Computed values

Compound, Case, Theory, Remark, Result
perovskite polymorph of KTaO3, "(111)-oriented film under -2% biaxial strain, space group R-3m, pseudocubic setting with a ≤ b ≤ c", DFT-PBEsol, not checked against measurements, lattice constant a 3.957 Å; lattice constant b 3.957 Å; lattice constant c 3.957 Å; volume per formula unit 61.90 Å³; mean bond angle at the anions that join octahedra 180.0 degrees; largest deviation of a cell angle from 90° 1.4 degrees
"Zn0.67Mg0.33O with 2.08% cation-site Si doping compensated by 2.08% cation-site vacancies in the layered-hexagonal (h-BN-type) phase, layers held planar", "zero pressure, one Zn30Mg16SiO48 SQS", DFT-PBEsol, not checked against measurements, lattice constant a 3.448 Å; lattice constant c 4.339 Å
wurtzite Zn0.67Mg0.33O alloyed with Sr at 16.7% of the cation sites, "zero pressure, one Zn24Mg16Sr8O48 SQS", DFT (LDA), not checked against measurements, lattice constant a 3.327 Å; lattice constant c 5.190 Å
"zinc-blende-type AlN alloyed with In and Gd at cation fractions of 4.17% and 4.17%, respectively", "zero pressure, one Al44In2Gd2N48 SQS", DFT-PBEsol, not checked against measurements, lattice constant a 4.438 Å
rock salt ZnO with Se on 4.17% of the anion sites, "no applied stress or strain, modeled with a Zn48O46Se2 cell", DFT-r2SCAN, not checked against measurements, lattice constant a 4.324 Å
rock salt Al0.67Sc0.33N with P on 4.17% of the anion sites, "zero pressure, one Al32Sc16P2N46 SQS", DFT-PBEsol, not checked against measurements, lattice constant a 4.261 Å
w-ZnO with 8.33% Sc and 4.17% compensating vacancies on the cation sublattice, "zero pressure, one Zn42Sc4O48 SQS", DFT-PBEsol, -, lattice constant a 3.265 Å; lattice constant c 5.149 Å
"magnesium and silicon co-doped AlN, hexagonal BN-like polymorph with planarity enforced, 16.7% and 16.7% of cation sites respectively", "pinned to the wurtzite polymorph's (0001) surface mesh, biaxial in-plane strain of +2%, cation disorder from a single Al32Mg8Si8N48 SQS", r2SCAN+rVV10, not checked against measurements, lattice constant a 3.179 Å; lattice constant c 4.314 Å
anatase TiO2/SiO2 (001) superlattice, "period of 5 + 1 cation planes, relaxed to zero stress, I-4m2 symmetry, axes a ≤ b referred to the ideal anatase cell", DFT-PBEsol, not checked against measurements; functionals give different space groups, lattice constant a 3.704 Å; lattice constant b 3.704 Å; lattice constant c 9.581 Å; volume per formula unit 32.86 Å³
"ZrO2:N,Cl in the polar Pca21 orthorhombic phase, 1.56% N and 1.56% Cl anion-site substitution", "no applied stress or strain, modeled with a Zr32O62NCl cell", DFT-r2SCAN, not checked against measurements, lattice constant a 5.304 Å; lattice constant b 5.090 Å; lattice constant c 5.115 Å
B1-phase ZnO with Al occupying 12.5% of the cation sites and 6.25% of the cation sites vacant for charge compensation, "zero pressure, one Zn39Al6O48 SQS", DFT (LDA), -, lattice constant a 4.178 Å
La/Cl co-substituted anatase TiO2 with 1 La on the Ti sublattice and 1 Cl on the O sublattice per 16 f.u., "lowest in energy of the arrangements tried, cell shape and volume relaxed, space group P1, parent anatase cell axes with a ≤ b", r2SCAN+rVV10, not checked against measurements, lattice constant a 3.774 Å; lattice constant b 3.833 Å; lattice constant c 10.365 Å; volume per formula unit 37.46 Å³; largest deviation of a cell angle from 90° 2.3 degrees
perovskite BaTiO3 with 1 In for Ti and 1 Nb for Ti in 8 formula units, "lowest arrangement found, stress-free, space group Cm, pseudocubic axes a ≤ b ≤ c", DFT-PBEsol, not checked against measurements, lattice constant a 4.015 Å; lattice constant b 4.015 Å; lattice constant c 4.071 Å; volume per formula unit 65.64 Å³; mean bond angle at the anions that join octahedra 173.0 degrees; largest deviation of a cell angle from 90° 0.2 degrees
"cubic rocksalt (B1) Al0.67Sc0.33N with calcium and titanium substituting 4.17% and 4.17% of the cations, respectively", "zero pressure, one Al28Sc16Ti2Ca2N48 SQS", DFT-r2SCAN, not checked against measurements, lattice constant a 4.265 Å
"Y/W co-substituted Pca2₁ ZrO2 (Y on 6.25% of cation sites, W on 3.12% of cation sites)", "zero pressure, one Zr29Y2WO64 SQS", DFT (LDA), not checked against measurements, lattice constant a 5.221 Å; lattice constant b 5.028 Å; lattice constant c 5.043 Å
"Ga/Mo co-substituted rutile TiO2 (2 Ga and 1 Mo per 16 f.u., each replacing one Ti)", "most stable ordering identified (Cm), optimized at zero stress, undistorted rutile axes labeled so that a ≤ b", DFT-PBEsol, not checked against measurements, lattice constant a 4.602 Å; lattice constant b 4.602 Å; lattice constant c 2.942 Å; volume per formula unit 31.16 Å³; largest deviation of a cell angle from 90° 0.3 degrees